{"formula": "ordered CaSi0.5Ge1.5O5", "sg": "P-1, triclinic", "xc": "PBEsol", "harmonic average of the effective mass of holes over crystal directions [m₀]": 2.550, "isotropic shear modulus μ (Hill approximation) [GPa]": 70.10, "VRH Young's modulus [GPa]": 179.3, "maximum zone-centre phonon frequency ω_max of the modelled cell [cm-1]": 868.8, "alloy formation enthalpy from the C2/c parent compounds CaGe2O5 and CaSi2O5 [meV per atom]": 21.80, "polycrystalline Poisson's ratio ν (Hill average)": 0.279}
{"formula": "TaRuAs", "sg": "F-43m", "xc": "MGGAC", "harmonic average of the effective mass of holes over crystal directions [m₀]": 0.641}
{"formula": "S2Sc2Se", "sg": "Pm, monoclinic", "xc": "r2SCAN", "harmonic average of the effective mass of holes over crystal directions [m₀]": 0.424, "maximum zone-centre phonon frequency ω_max of the modelled cell [cm-1]": 366.4, "alloy formation enthalpy from the P21/m parent compounds Sc2Se3 and Sc2S3 [meV per atom]": 4.232}
{"formula": "AsKOSr2", "sg": "P4/mmm, tetragonal", "xc": "WC", "harmonic average of the effective mass of holes over crystal directions [m₀]": 0.272}
{"formula": "AsMgPSn", "sg": "I212121, orthorhombic", "xc": "LDA", "harmonic average of the effective mass of holes over crystal directions [m₀]": 0.201}
{"formula": "NaRhS2", "sg": "R-3m, rhombohedral", "xc": "r2SCAN", "harmonic average of the effective mass of holes over crystal directions [m₀]": 1.299}
{"formula": "GeN4SiZr", "sg": "Imma, orthorhombic", "xc": "PBEsol", "remark": "doubtful", "harmonic average of the effective mass of holes over crystal directions [m₀]": 0.712}
{"formula": "K2HfTeO6", "sg": "Fm-3m", "xc": "r2SCAN", "remark": "doubtful", "harmonic average of the effective mass of holes over crystal directions [m₀]": 1.445}
{"formula": "H2INaS", "sg": "Pmma, orthorhombic", "xc": "HSE06", "remark": "doubtful", "harmonic average of the effective mass of holes over crystal directions [m₀]": 1.173}
{"formula": "Tl2Ga2S3Se", "sg": "Cm", "xc": "r2SCAN+rVV10", "harmonic average of the effective mass of holes over crystal directions [m₀]": 0.653}
{"formula": "GaOPS3", "sg": "P1, triclinic", "xc": "mTASK", "remark": "doubtful", "harmonic average of the effective mass of holes over crystal directions [m₀]": 1.616}
{"formula": "ordered Sn0.25Ge0.75S0.75Te0.25", "sg": "Pm, monoclinic", "xc": "LDA", "harmonic average of the effective mass of holes over crystal directions [m₀]": 0.763}